Calculated properties

Calculations on a slab model of the (110) surface of titanium telluride (TiTe₄) (thickness ≈ 14 Å, S substituted for the outermost Te) with GGA-PBEsol yield an average nearest-neighbour interatomic distance of 2.670 Å, a height difference Δz between the highest and lowest atoms of 12.36 Å and a nearest-neighbour distance from a substitution site to the rest of the slab of 2.382 Å.

With r²SCAN, we obtain for the (110) MnP-type GePt surface (space group Pnma) (9.4 Å thin film) an average nearest-neighbour interatomic distance of 2.457 Å, a distance between the top and bottom atomic planes of the slab of 8.637 Å and a minimum distance between any two atoms of 2.395 Å.

With r²SCAN, we obtain for the (111) surface of Pt₃In₈Ga intermetallic (space group Pm3̄m) (7.4 Å thin film) an average nearest-neighbour interatomic distance of 2.758 Å, a distance between the top and bottom atomic planes of the slab of 5.603 Å and a minimum distance between any two atoms of 2.736 Å.

With r²SCAN, we obtain for the (110) surface of FeCo₄Pt₅ intermetallic (space group Pmmm) (4.3 Å thin film) an average nearest-neighbour interatomic distance of 2.557 Å, a distance between the top and bottom atomic planes of the slab of 2.292 Å and a minimum distance between any two atoms of 2.546 Å.

With r²SCAN, we obtain for the (110) Zr surface (space group Fm3̄m) (4.7 Å thin film) an average nearest-neighbour interatomic distance of 3.035 Å, a distance between the top and bottom atomic planes of the slab of 2.977 Å and a minimum distance between any two atoms of 2.977 Å.

Calculations on a slab model of the (100) surface of bismuth aluminum oxide (BiAlO₃) (film thickness ~8 Å, plane indexed on the ordered lattice, Y replacing the outermost Bi atoms) with GGA-PBEsol yield an average nearest-neighbour interatomic distance of 1.963 Å, a height difference Δz between the highest and lowest atoms of 7.238 Å and a nearest-neighbour distance from a substitution site to the rest of the slab of 2.235 Å.

Calculations on the (001) ordered K₀.₅Na₀.₅RuO₃ surface (space group C2/c) (6.8 Å thin film) with GGA-PBEsol (remark: not the ground state) yield an average nearest-neighbour interatomic distance of 1.918 Å, a distance between the top and bottom atomic planes of the slab of 5.270 Å and a minimum distance between any two atoms of 1.726 Å.

Calculations on the (001) surface of TaRh intermetallic (space group P4/nmm) (17.9 Å thin film) with r²SCAN yield an average nearest-neighbour interatomic distance of 2.602 Å, a distance between the top and bottom atomic planes of the slab of 15.92 Å and a minimum distance between any two atoms of 2.512 Å.

Calculations on the (100) ordered Mg₀.₇₅Zn₀.₂₅Ga surface (space group Immm) (7.5 Å thin film) with r²SCAN yield an average nearest-neighbour interatomic distance of 2.676 Å, a distance between the top and bottom atomic planes of the slab of 6.044 Å and a minimum distance between any two atoms of 2.567 Å.

With r²SCAN, we obtain for the (100) surface of vanadium oxide (VO₂) (space group I4/m) (5.0 Å thin film) an average nearest-neighbour interatomic distance of 1.819 Å, a distance between the top and bottom atomic planes of the slab of 4.195 Å and a minimum distance between any two atoms of 1.778 Å.

Calculations on the (110) Ag₂CdSe₂SiTe₂ surface (space group Fmm2) (9.1 Å thin film) with HSE yield an average nearest-neighbour interatomic distance of 2.471 Å, a distance between the top and bottom atomic planes of the slab of 9.833 Å and a minimum distance between any two atoms of 2.234 Å.

With r²SCAN, we obtain for the (110) surface of ZrRuIrAl (space group F-43m) (6.6 Å film) an average nearest-neighbour interatomic distance of 2.646 Å, a distance between the top and bottom atomic planes of the slab of 4.588 Å and a minimum distance between any two atoms of 2.579 Å.

Calculations on the (100) ordered Ga₀.₂Al₀.₈P₀.₂Sb₀.₈ surface (space group Imm2) (8.5 Å thin film) with HSE yield an average nearest-neighbour interatomic distance of 2.531 Å, a distance between the top and bottom atomic planes of the slab of 7.111 Å and a minimum distance between any two atoms of 2.322 Å.

With GGA-PBEsol, we obtain for the (10-10) surface of Fe7Co2 (space group P-3m1) (6.9 Å film) an average nearest-neighbour interatomic distance of 2.344 Å, a distance between the top and bottom atomic planes of the slab of 5.620 Å and a minimum distance between any two atoms of 2.261 Å.

Calculations on the (100) surface of NiNbO4 (space group C2/m) (11.4 Å film) with r²SCAN yield an average nearest-neighbour interatomic distance of 1.873 Å, a distance between the top and bottom atomic planes of the slab of 10.04 Å and a minimum distance between any two atoms of 1.776 Å.

Calculations on the (110) surface of MgAg8Sn2 (space group C2/m) (11.8 Å film) with r²SCAN yield an average nearest-neighbour interatomic distance of 2.841 Å, a distance between the top and bottom atomic planes of the slab of 11.07 Å and a minimum distance between any two atoms of 2.718 Å.

With r²SCAN, we obtain for the (010) surface of molybdenum arsenide (MoAs₂) (space group Cmc2₁) (11.7 Å thin film) an average nearest-neighbour interatomic distance of 2.473 Å, a distance between the top and bottom atomic planes of the slab of 10.71 Å and a minimum distance between any two atoms of 2.383 Å.

With r²SCAN, we obtain for the (100) surface of strontium platinum aluminum silicide (SrPtAl₂Si) (space group I4mm) (12.6 Å thin film) an average nearest-neighbour interatomic distance of 2.638 Å, a distance between the top and bottom atomic planes of the slab of 10.76 Å and a minimum distance between any two atoms of 2.472 Å.

With r²SCAN, we obtain for the (100) surface of In₈Sn₃ intermetallic (space group C2/m) (5.1 Å thin film) an average nearest-neighbour interatomic distance of 3.115 Å, a distance between the top and bottom atomic planes of the slab of 4.037 Å and a minimum distance between any two atoms of 3.062 Å.

With r²SCAN, we obtain for the (110) surface of ZrPdNiSn intermetallic (space group F4̄3m) (9.1 Å thin film) an average nearest-neighbour interatomic distance of 2.656 Å, a distance between the top and bottom atomic planes of the slab of 7.077 Å and a minimum distance between any two atoms of 2.594 Å.

Calculations on the (101̄0) surface of Mg₃Ir₂RhGa₃ intermetallic (space group P6̄2m) (18.8 Å thin film) with r²SCAN yield an average nearest-neighbour interatomic distance of 2.596 Å, a distance between the top and bottom atomic planes of the slab of 17.45 Å and a minimum distance between any two atoms of 2.472 Å.

With r²SCAN, we obtain for the (010) surface of Ti₃Cu₂Al₄ intermetallic (space group C2/m) (4.2 Å thin film) an average nearest-neighbour interatomic distance of 2.611 Å, a distance between the top and bottom atomic planes of the slab of 2.623 Å and a minimum distance between any two atoms of 2.572 Å.

With r2SCAN+rVV10, we obtain for a sheet of MoO2Cl2 (space group Cc) (1 layer) an average nearest-neighbour interatomic distance of 1.949 Å, a height difference Δz between the highest and lowest atoms of 4.471 Å, a unit cell dimension a of 3.927 Å and a b of 7.720 Å.

With r²SCAN, we obtain for the (100) surface of Ge11C (space group C2) (8.1 Å film) an average nearest-neighbour interatomic distance of 2.321 Å, a distance between the top and bottom atomic planes of the slab of 6.650 Å and a minimum distance between any two atoms of 1.998 Å.

Calculations on the (101) surface of Nb₅W₄Al intermetallic (space group P4/mmm) (12.7 Å thin film) with r²SCAN yield an average nearest-neighbour interatomic distance of 2.713 Å, a distance between the top and bottom atomic planes of the slab of 12.11 Å and a minimum distance between any two atoms of 2.568 Å.

With r²SCAN, we obtain for the (010) BrFr₂N₂ surface (space group C2/m) (5.0 Å thin film) an average nearest-neighbour interatomic distance of 2.442 Å, a distance between the top and bottom atomic planes of the slab of 2.825 Å and a minimum distance between any two atoms of 1.167 Å.

Calculations on the (101) surface of FeRh3Al2 (space group P4/mmm) (8.4 Å film) with r²SCAN yield an average nearest-neighbour interatomic distance of 2.492 Å, a distance between the top and bottom atomic planes of the slab of 7.197 Å and a minimum distance between any two atoms of 2.435 Å.

Calculations on the (101) surface of Y5CuGa4 (space group P4/mmm) (6.8 Å film) with r²SCAN yield an average nearest-neighbour interatomic distance of 2.873 Å, a distance between the top and bottom atomic planes of the slab of 5.883 Å and a minimum distance between any two atoms of 2.512 Å.

Calculations on the (001) surface of Y3Cu2Zn4 (space group C2/m) (15.1 Å film) with r²SCAN yield an average nearest-neighbour interatomic distance of 2.652 Å, a distance between the top and bottom atomic planes of the slab of 13.04 Å and a minimum distance between any two atoms of 2.462 Å.

Calculations on the (111) surface of CuSn₂ intermetallic (space group Fm3̄m) (18.5 Å thin film) with r²SCAN yield an average nearest-neighbour interatomic distance of 2.761 Å, a distance between the top and bottom atomic planes of the slab of 16.66 Å and a minimum distance between any two atoms of 2.727 Å.

Calculations on the (101) Sb₂Sr₂Te surface (space group I4/mmm) (4.2 Å thin film) with r²SCAN yield an average nearest-neighbour interatomic distance of 3.050 Å, a distance between the top and bottom atomic planes of the slab of 2.008 Å and a minimum distance between any two atoms of 2.961 Å.

Calculations on the (112̄0) ordered Mg₀.₅Hg₀.₅S surface (space group R3̄m) (5.9 Å thin film) with HSE yield an average nearest-neighbour interatomic distance of 2.360 Å, a distance between the top and bottom atomic planes of the slab of 4.105 Å and a minimum distance between any two atoms of 2.288 Å.